## Cd2MgZnS2Se2 [Pm]
DFT-PBEsol results
CBM effective mass: 0.13 m_0

## AlIn3O6 [R3]
HLE16 results
CBM effective mass: 0.28 m_0

## CoAg3C6P6 [P-31m]
MGGAC results
remark: doubtful
CBM effective mass: 3.70 m_0

## SrGe2Br3Cl3 [Cm]
DFT-HSE06 results
remark: doubtful
CBM effective mass: 0.72 m_0

## Cs4Ag2TaNbSe8 [F222]
rev-vdW-DF2 results
CBM effective mass: 2.61 m_0

## BaCaAg2AsP [C2/m]
DFT-r2SCAN results
remark: doubtful
CBM effective mass: 0.65 m_0

## Cd2MgSeTe2 [Imm2]
DFT (LDA) results
CBM effective mass: 0.09 m_0

## BaGaSb [P3m1]
DFT-r2SCAN results
remark: doubtful: the gap is so narrow that the bands may be inverted
CBM effective mass: 0.24 m_0

## In3AlP2Sb2 [Cm]
OFR2 results
CBM effective mass: 0.05 m_0

## AlGa3S4Te2 [Cm]
DFT-r2SCAN results
remark: doubtful
CBM effective mass: 0.42 m_0

## NaScS2 [P-3m1]
DFT-HSE06 results
CBM effective mass: 0.88 m_0

## InGaAl2P3Sb [Cm]
DFT-r2SCAN results
CBM effective mass: 0.27 m_0

## GaAl3AsP2Sb [Cm]
optPBE-vdW results
CBM effective mass: 0.15 m_0

## Ga5P4As [R3m]
r2SCAN+SOC results
CBM effective mass: 0.31 m_0

## CdGa2HfO6 [P-3m1]
TASK results
CBM effective mass: 0.36 m_0

## Sr2TiPbO6 [C2/m]
DFT-r2SCAN results
CBM effective mass: 0.39 m_0